Simulation summary

| crystal | case | theory | remark | result |
|---|---|---|---|---|
| reaction NH2* + O* → NH* + OH* on Si-terminated C54-TiSi2(111) | - | harmonic transition-state theory on optB88-vdW//rev-vdW-DF2 | the same calculation in rev-vdW-DF2 missed its lab check on barriers; the surface itself rearranges | log10 of the forward rate constant in s⁻¹ at 200 °C, per site at unit coverages 4.6; log10 of the forward rate constant in s⁻¹ at 300 °C, per site at unit coverages 6.0; log10 of the forward rate constant in s⁻¹ at 400 °C, per site at unit coverages 7.0; lg(k_rev/s⁻¹) at 300 °C, site-normalised, unit coverages 10.8 |
| CHCHCHC* → CCHCHC* + H* on Rh(111) | - | harmonic transition-state theory on optB88-vdW//rev-vdW-DF2 | the same calculation in rev-vdW-DF2 missed its lab check on barriers | base-10 logarithm of the forward reaction rate constant in s⁻¹ at 200 °C 10.2; base-10 logarithm of the forward reaction rate constant in s⁻¹ at 300 °C 10.7; base-10 logarithm of the forward reaction rate constant in s⁻¹ at 400 °C 11.1; lg(k_rev/s⁻¹) at 300 °C, site-normalised, unit coverages 8.1 |
| reaction Ru(chd)(CO)3* + O* → Ru(CO)3* + cyclo[CH(O)CH2CH2CHCHCH]* on Ru(0001) precovered with 5.0 O per nm² | 1.59 nm² cell, chd: 1,3-cyclohexadiene | harmonic transition-state theory on RPBE//rev-vdW-DF2 | the layer rearranges into a higher form than its reference, and a lower one may exist; only an estimate, as no saddle converged; may be too fast, as any rise to the separated fragments isn't counted | log10 of the forward rate constant in s⁻¹ at 200 °C, per site at unit coverages -19.3; log10 of the forward rate constant in s⁻¹ at 300 °C, per site at unit coverages -13.5; log10 of the forward rate constant in s⁻¹ at 400 °C, per site at unit coverages -9.4 |
| H transfer from H2O2* to Me-amd* to form HMe-amd* and OOH* on Ni(111) | HMe-amd: N,N'-dimethylacetamidine, Me-amd: N,N'-dimethylacetamidinate | harmonic transition-state theory on r2SCAN+rVV10//rev-vdW-DF2 | the same calculation in rev-vdW-DF2 missed its lab check on barriers; a reactant or product has no intact minimum | log10 of the forward rate constant in s⁻¹ at 200 °C, per site at unit coverages 11.2; log10 of the forward rate constant in s⁻¹ at 300 °C, per site at unit coverages 11.3; log10 of the forward rate constant in s⁻¹ at 400 °C, per site at unit coverages 11.4 |
| PF2* dissociation to PF* + F* on the NiSi(111) surface exposing both Ni and Si | - | harmonic transition-state theory on optB88-vdW//rev-vdW-DF2 | the same calculation in rev-vdW-DF2 missed its lab check on barriers; the surface itself rearranges | base-10 logarithm of the forward reaction rate constant in s⁻¹ at 200 °C 7.4; base-10 logarithm of the forward reaction rate constant in s⁻¹ at 300 °C 8.3; base-10 logarithm of the forward reaction rate constant in s⁻¹ at 400 °C 8.9; lg(k_rev/s⁻¹) at 300 °C, site-normalised, unit coverages -4.5 |
| SiH3F* → SiH3* + F* on Mo(111) | - | harmonic transition-state theory on RPBE//rev-vdW-DF2 | it probably has a faster way to split; DFT didn't follow the whole path | base-10 logarithm of the forward reaction rate constant in s⁻¹ at 200 °C 11.5; base-10 logarithm of the forward reaction rate constant in s⁻¹ at 300 °C 11.8; base-10 logarithm of the forward reaction rate constant in s⁻¹ at 400 °C 12.1; lg(k_rev/s⁻¹) at 300 °C, site-normalised, unit coverages -1.0; log10 of the reaction probability per incident gas molecule at 300 °C 0.0 |
| reaction of adsorbed SiF with adsorbed H to give adsorbed HF and adsorbed Si on the Si-terminated (111) surface of CoSi2 | - | harmonic transition-state theory on r2SCAN+rVV10//rev-vdW-DF2 | the same calculation in rev-vdW-DF2 missed its lab check on barriers | log10 of the forward rate constant in s⁻¹ at 200 °C, per site at unit coverages -14.3; log10 of the forward rate constant in s⁻¹ at 300 °C, per site at unit coverages -9.4; log10 of the forward rate constant in s⁻¹ at 400 °C, per site at unit coverages -6.0; lg(k_rev/s⁻¹) at 300 °C, site-normalised, unit coverages 6.9 |
| surface decomposition of CH3NH* to CH2NH* + H* on the Si termination of Mo3Si(110) | - | harmonic transition-state theory on rev-vdW-DF2 | this method missed its lab check on barriers | base-10 logarithm of the forward reaction rate constant in s⁻¹ at 200 °C 2.6; base-10 logarithm of the forward reaction rate constant in s⁻¹ at 300 °C 4.4; base-10 logarithm of the forward reaction rate constant in s⁻¹ at 400 °C 5.6; lg(k_rev/s⁻¹) at 300 °C, site-normalised, unit coverages 9.7 |
| surface decomposition of CH2NH* to CH2N* + H* on the Si termination of Mo5Si3(110) | - | harmonic transition-state theory on r2SCAN+rVV10//rev-vdW-DF2 | the same calculation in rev-vdW-DF2 missed its lab check on barriers | base-10 logarithm of the forward reaction rate constant in s⁻¹ at 200 °C -1.7; base-10 logarithm of the forward reaction rate constant in s⁻¹ at 300 °C 1.0; base-10 logarithm of the forward reaction rate constant in s⁻¹ at 400 °C 2.9; lg(k_rev/s⁻¹) at 300 °C, site-normalised, unit coverages -1.0; log10 of the reaction probability per incident gas molecule at 300 °C 0.0 |
| surface reaction SiH3F* → SiH3* + F* on the Si-terminated IrSi(011) surface (axes b < a < c) | - | harmonic transition-state theory on optB88-vdW//rev-vdW-DF2 | the same calculation in rev-vdW-DF2 missed its lab check on barriers; it probably has a faster way to split | base-10 logarithm of the forward reaction rate constant in s⁻¹ at 200 °C 7.2; base-10 logarithm of the forward reaction rate constant in s⁻¹ at 300 °C 8.0; base-10 logarithm of the forward reaction rate constant in s⁻¹ at 400 °C 8.6; lg(k_rev/s⁻¹) at 300 °C, site-normalised, unit coverages -3.6; log10 of the reaction probability per incident gas molecule at 300 °C -4.5 |
| reaction Ti(N(CH3)2)3(NH2)(Cp)* → Ti(N(CH3)2)3(Cp)* + NH2* on N/Ti-terminated TiN(100) | - | harmonic transition-state theory on r2SCAN+rVV10//rev-vdW-DF2 | the same calculation in rev-vdW-DF2 missed its lab check on barriers | base-10 logarithm of the forward reaction rate constant in s⁻¹ at 200 °C 8.1; base-10 logarithm of the forward reaction rate constant in s⁻¹ at 300 °C 9.8; base-10 logarithm of the forward reaction rate constant in s⁻¹ at 400 °C 11.1; lg(k_rev/s⁻¹) at 300 °C, site-normalised, unit coverages 10.3 |
| reaction Cu(hfac)(vtms)* → Cu(vtms)* + hfac* on Cu(111) | hfac: hexafluoroacetylacetonate, vtms: vinyltrimethylsilane, SiC5H12 | harmonic transition-state theory on RPBE//rev-vdW-DF2 | the reactant is unbound in this method, so this means little | base-10 logarithm of the forward reaction rate constant in s⁻¹ at 200 °C 12.7; base-10 logarithm of the forward reaction rate constant in s⁻¹ at 300 °C 12.7; base-10 logarithm of the forward reaction rate constant in s⁻¹ at 400 °C 12.8 |